Simulation summary

strontium silver gallium sulfide (SrAg2GaS4) [I-42m, no. 121] / DFT (r2SCAN) / hyperbolic bandwidth: 0.00 eV / absorptive part ε_2 of the interband dielectric function averaged from 800 to 2500 nm: 5.2